DFT results

- Li2In3 [P4/mmm], wavelength: 532, thickness: 10: PBEsol, from the optical spectrum free-carrier plasma frequency ω_p 6.62 eV
- AlPt2Sc [P6_3/mmc]: r2SCAN, from the optical spectrum free-carrier plasma frequency ω_p 4.75 eV
- AcHfO3 [Pm-3m]: r2SCAN, from the optical spectrum free-carrier plasma frequency ω_p 4.91 eV
- Ag2Tl3Te6 [I4/mmm], wavelength: 633, thickness: 10: PBEsol, from the optical spectrum free-carrier plasma frequency ω_p 5.57 eV